Calculated properties

With r2SCAN+rVV10 shifted to the HSE06 gap, we obtain for Sr5N2Se2 in C2/m, monoclinic a refractive index at 589 nm (perpendicular to the bc plane) of 2.48, a refractive index at 589 nm (along b) of 2.65 and a refractive index at 589 nm (along c) of 2.65.
With r²SCAN, we obtain for RhF3 in Pnma, orthorhombic a gap slope with pressure of 35.5 meV/GPa, a computed gap slope with log volume of -2.33 eV, a computed least direct gap slope with log volume of -2.96 eV and a hydrostatic bulk modulus of 65.7 GPa.
With r²SCAN, we obtain for Y3VFe8 in R3m an elastic constant (C11) of 190 GPa, an elastic constant (C12) of 66.3 GPa, an elastic constant (C13) of 59.7 GPa, an elastic constant (C33) of 203 GPa, an elastic constant (C44) of 57.0 GPa and an elastic constant (C14) of -5.1 GPa.
Calculations on Mn2Ge in Pnma with r²SCAN yield a plasma frequency of 2.75 eV, a rms Fermi velocity of 2.64 ×10⁵ m/s, a resistivity times mean free path of 18.5 ×10⁻¹⁶ Ω m², a lowest plasma frequency of 2.35 eV, a highest plasma frequency of 3.31 eV and a resistivity times mean free path along best axis of 12.9 ×10⁻¹⁶ Ω m².
With r²SCAN, we obtain for Y3Mg7Ir4 in C2/m a mean Bader basin volume (Y) of 16.8 Å³, a mean Bader basin volume (Mg) of 7.8 Å³ and a mean Bader basin volume (Ir) of 44.8 Å³.
With r2SCAN+rVV10, we obtain for CsLi2Ca2Br7 in I4/mmm, tetragonal a distance to the next valence band of 0.00 eV.
Calculations on NaTi2Cl6 in C2/m with r2SCAN+U yield a magnetisation of 0.16 T.
With r²SCAN, we obtain for Rb3Ag2F9 in P-3m1, trigonal an energy of formation of -2.04 eV per atom.
Calculations on AgSeH in Aem2, orthorhombic with r2SCAN+rVV10 yield an energy above hull of 41 meV/atom, a cohesive energy of 2.77 eV/atom and a density of 5.20 g/cm³.
With r²SCAN, we obtain for Nb2VB6 in P6/mmm a plasma frequency of 5.20 eV, a rms Fermi velocity of 5.66 ×10⁵ m/s, a resistivity times mean free path of 10.9 ×10⁻¹⁶ Ω m², a lowest plasma frequency of 5.15 eV, a highest plasma frequency of 5.30 eV and a resistivity times mean free path along best axis of 10.6 ×10⁻¹⁶ Ω m².
Calculations on LiUSiO5 in C2/c with r2SCAN+U yield a field gradient Vzz (Li) of 0.20 ×10²¹ V/m², a field gradient's asymmetry (Li) of 0.96, a quadrupole coupling size (Li) of 0.197 MHz, a highest NQR line (Li) of 0.113 MHz, a field gradient Vzz (Si) of 0.99 ×10²¹ V/m² and a field gradient's asymmetry (Si) of 0.73.
With r²SCAN, we obtain for LaAc3Al4O12 in R-3m a mean Bader charge (La) of 2.16 e, a mean Bader charge (Al) of 2.59 e, a mean Bader charge (Ac) of 2.27 e and a mean Bader charge (O) of -1.61 e.
Calculations on MnFe6P4 in P-6m2, hexagonal with r²SCAN yield a bulk modulus of 143 GPa.
With r²SCAN, we obtain for Na2LaReN4 in Pmn21 a nearest neighbours (Re–N) of 1.80 Å, a nearest neighbours (La–N) of 2.31 Å and a nearest neighbours (Na–N) of 2.31 Å.
With r²SCAN, we obtain for Ta5Si3B in P6_3/mcm, hexagonal a states at the Fermi level per eV per atom of its element (Ta 5d) of 0.57, a states at the Fermi level per eV per atom of its element (Si 3p) of 0.095 and a states at the Fermi level per eV per atom of its element (B 2p) of 0.13.
Calculations on Cs3NaPb4 in Cmcm with r2SCAN shifted to the HSE06 gap yield a refractive index at 589 nm (along a) of 3.35, a refractive index at 589 nm (along b) of 4.29 and a refractive index at 589 nm (along c) of 3.65.
Calculations on YTa(PO4)2(SO4) in Cc, monoclinic with r²SCAN yield a computed band gap of 3.66 eV.
With r2SCAN+rVV10, we obtain for ZnF6 in P-1 an elastic constant (C45) of 1.4 GPa, an elastic constant (C46) of 0.6 GPa and an elastic constant (C56) of 0.9 GPa.
Calculations on Mg2HfPd3 in Cmmm, orthorhombic with r²SCAN yield a permittivity at 633 nm (ε1) of -6.8 and a permittivity at 633 nm (ε2) of 9.0.
With r²SCAN, we obtain for RbAu4Ga4 in I4/m, tetragonal a resistivity times mean free path along worst axis of 32.9 ×10⁻¹⁶ Ω m².
With r2SCAN+rVV10, we obtain for C14H8CuN4S2 in C2/c, monoclinic a net moment of 0.03 μB per atom.
With r²SCAN, we obtain for NiRu4Al5 in P4/mmm, tetragonal a field gradient Vzz (Ni) of -3.48 ×10²¹ V/m², a field gradient's asymmetry (Ni) of 0.00, a quadrupole coupling size (Ni) of 13.6 MHz and a highest NQR line (Ni) of 6.82 MHz.
Calculations on RbNp2Br11 in Ibam, orthorhombic with r2SCAN+U yield a band centre from the valence band top (filled shells, Br 4p) of -1.37 eV.
With r²SCAN, we obtain for BaYIn in P4/nmm, tetragonal a wavelength (dip in reflectance) of 410 nm and a reflectance (dip in reflectance) of 42 %.